First-principles data

[rev-vdW-DF2] YGe2InTe5 (P3m1), neutral Te vacancy (next to 3 Ge and 3 Y), 36-atom cell, from the pure elements (remark: doubtful): defect formation energy = 2.55 eV
[PBEsol+D3(BJ)] Sb6SeTe8 (P1), neutral Te vacancy (V_{Te}) (site 5 of 8), 30-atom supercell, elemental reference states (remark: doubtful: it includes the strain energy of another functional's geometry): defect formation energy = 1.81 eV
[DFT-PBE] zincochromite (zinc chromite), neutral Zn vacancy (V_{Zn}), 28-atom supercell, elemental reference states (remark: not the ground state; doubtful: it includes the strain energy of another functional's geometry): defect formation energy = 2.50 eV
[DFT-r2SCAN] SnSi2 (P3m1), neutral Sn vacancy (V_{Sn}) (site 1 of 4), 36-atom supercell, Sn-rich conditions: defect formation energy = 3.07 eV